Computed values

HSE06 + SOC run on K4P3 (space group Cmcm, #63), hole transport finished: Seebeck coefficient at 900 K and a carrier concentration of 1e+18 cm⁻³ = 0 μV K⁻¹, Seebeck coefficient at 900 K and a carrier concentration of 1e+19 cm⁻³ = 0 μV K⁻¹, Seebeck coefficient at 900 K and a carrier concentration of 1e+20 cm⁻³ = -1 μV K⁻¹, Seebeck coefficient at 900 K and a carrier concentration of 1e+21 cm⁻³ = -8 μV K⁻¹
r2SCAN meta-GGA run on stannite CuZn2GaSe4, at 300 K finished: κL,a = 9.1 W/mK, lattice thermal conductivity along the b axis = 9.1 W/mK, κ_lat (c axis) = 9.9 W/mK